hexagonal MnCoGe by GGA-PBE => volume per atom 12.3 Å³ per atom
nickel zinc sulfide NiZnS4 (space group P2_1/c) by r²SCAN => volume per atom 16.1 Å³ per atom
scandium indium nitride ScInN2 (space group P4/mmm), (110) surface plane, 9.1 Å thick film by GGA-PBE => work function φ 3.92 eV
TiP2S6 (space group Fdd2), neutral Ti interstitial, 36-atom cell, from the pure elements by GGA-PBE (remark: doubtful: it includes the strain energy of another functional's geometry) => formation enthalpy -0.64 eV